Simulation summary

Crystal; System; Theory; Remark; Result
MoF* → Mo* + F* on Si-terminated Mo5Si3(110); -; harmonic transition-state theory on RPBE//rev-vdW-DF2; -; "log₁₀ of the forward rate constant kf (s⁻¹) at 200 °C -5.0; log₁₀ of the forward rate constant kf (s⁻¹) at 300 °C -2.0; log₁₀ of the forward rate constant kf (s⁻¹) at 400 °C 0.1; 300 °C reverse rate constant per site at unit coverages, log10(k/s⁻¹) 6.2"
1,2,4-triazole adsorbed on Si(100)-(2×1), with one OH and one H on each dimer, and every OH on the same side of the row; coverage 0.85 per nm², intact; RPBE-D3//r²SCAN+rVV10; not checked against measurements; adsorption energy (negative if bound) -0.76 eV
bare RuAl(110); "surface Ru atom (bonded to 6 Al and 4 Ru, and to Al of the adsorbate; level with the adsorbate-free surface's top heavy atom) beside reacted AlMeCl2 (split into CH3AlCl (on Ru) and Cl (on Al and Ru)), coverage 1.00 per nm²"; r²SCAN+rVV10; other products may be lower; "shortest Ru-Al bond distance 2.55 Å; longest Ru–Al bond length 2.61 Å; shortest Ru-Ru bond distance 2.80 Å; d_max(Ru–Ru) 3.14 Å; ruthenium–aluminum bond distance to the adsorbate 2.44 Å"
gaseous WO2(NH2); name: amidodioxotungsten; r²SCAN-D4//ωB97X-D3(BJ); not checked against measurements; "vertical ionization potential 9.24 eV; IP_ad 8.58 eV; electron affinity at the fixed neutral geometry 1.49 eV; AEA 1.63 eV; anion VDE 1.72 eV"
(101)-oriented α-cristobalite SiO2 with a single-silanol surface concentration of 4.9 × 10¹⁴ cm⁻²; "O atom (in BCl3HHfO2; bonded to B and Hf; accepting an H bond from O) of the adsorbed product of the step B-O-H* + HfCl4 → B-O-HfCl3* + HCl (earlier: BCl3 binds at O-H and loses Cl as HCl, then H2O replaces the grafted group's Cl with OH, releasing HCl (twice)), coverage 0.61 per nm²"; r²SCAN ΔSCF on r²SCAN+rVV10 geometries; "its lab check passed, but had no case like this; the product may have lower forms"; "binding energy Eb of the oxygen 1s level with respect to the vacuum level of the surface without adsorbates (calibrated to one measured line) 537.19 eV; O 1s binding energy shift relative to the substrate peak -0.78 eV; initial-state contribution to the O 1s core-level shift relative to the substrate peak -0.39 eV; ΔBE_final(O 1s) vs. substrate peak -0.39 eV"
gas-phase reaction TeHF → Te + HF; -; CCSD(T)//PBE0-D3(BJ); "not checked against measurements; spin-orbit coupling is treated only roughly"; ΔH_298K for the reaction 32.5 kJ/mol
atomic carbon adsorbed as a layer on Ir(211); 1.09 nm² cell; r²SCAN+rVV10//rev-vdW-DF2; the surface itself rearranges; "adlayer formation energy per adsorbate at 16.4/nm², with gaseous CH4 and H2 as reference states 2.40 eV; adlayer formation energy per adsorbate at 17.4/nm², with gaseous CH4 and H2 as reference states 2.47 eV"
a-InGaZnO4 (cooling rate 3 K/ps); "H atom (neighbours In at 1.77 Å (which has 5 O); nearest O at 2.44 and 2.62 Å) at an O vacancy holding one H (charge 0; as H on metal; the missing O was bonded to 1 In, 1 Ga and 2 Zn; nearest metals Ga at 1.8 Å, Zn at 2.1 Å, In at 2.4 Å, Zn at 2.5 Å and Ga at 3.5 Å)"; r²SCAN; "not checked against measurements; a learned potential made the glass; it may ionize in a larger cell; this form is never the stable one in HSE06"; "¹H isotropic hyperfine coupling constant 72.8 MHz; smallest-magnitude eigenvalue of the ¹H hyperfine matrix 69.3 MHz; ¹H hyperfine interaction along the principal axis of second-strongest coupling 70.0 MHz; principal hyperfine parameter Aii of ¹H (largest in magnitude) 79.0 MHz"